Calculations on intermetallic LaMgRhIn$_3$ [No. 51] with r2SCAN yield a bare Drude plasma energy of 3.53 eV, a minimum unscreened ħω_p over polarizations of 3.44 eV, a lowest plasmon energy of 12.33 eV, a plasmonic quality factor −ε$_1$/ε$_2$ at 633 nm of 0.06, a solar absorptance α$_s$ (opaque) of 43 % and a VLT (10 nm film) of 20 %.

With r2SCAN, we obtain for GaNb$_4$SiC$_2$ [No. 187] a bare Drude plasma energy of 3.73 eV, a minimum unscreened ħω_p over polarizations of 2.45 eV, a lowest plasmon energy of 21.07 eV, a solar absorptance α$_s$ (opaque) of 45 %, a VLT (10 nm film) of 23 % and a spectral width of the hyperbolic regime of 0.00 eV.

With r2SCAN, we obtain for calcium platinum silicide (CaPt$_4$Si$_{12}$) [No. 204] a bare Drude plasma energy of 4.02 eV, a lowest plasmon energy of 18.38 eV, a plasmonic quality factor −ε$_1$/ε$_2$ at 633 nm of 0.36, a solar absorptance α$_s$ (opaque) of 37 %, a VLT (10 nm film) of 36 % and a mean imaginary dielectric constant ε₂ due to interband transitions at wavelengths of 800 to 2500 nm of 52.

With r2SCAN, we obtain for La2Pt3ZnSi4 [P-4m2] a bare Drude plasma energy of 4.65 eV, a minimum unscreened ħω_p over polarizations of 2.58 eV, a lowest plasmon energy of 15.86 eV, a solar absorptance α$_s$ (opaque) of 45 %, a VLT (10 nm film) of 31 % and a spectral width of the hyperbolic regime of 0.00 eV.